Compound, Case, Theory, Remark, ⟨q_Bader⟩ of interlayer Si [e], "min. Si-Ru interatomic distance, d_min [angstrom]"
the hcp Ru(0001) / 12.3 Si atoms per nm² / hcp Ru(0001) junction, "listed from the bottom up, close-packed rows parallel", DFT (r2SCAN), an idealized interface; a lower structure may exist, 0.60, 2.45